Calculated properties

formula & space group & theory & result \\
\hline
Cs₂AgPBr₆ & Fm3̄m & hybrid DFT (HSE06) & density 4.539 g/cm^3; mean nearest-neighbour (NN) spacing 2.861 Å; cell parameter a 10.90 Å; average distance from the P site to its 6 nearest neighbors 2.576 Å \\
CoV & Pm-3m & r²SCAN+rVV10 & cell volume per atom 11.9 Å3/atom \\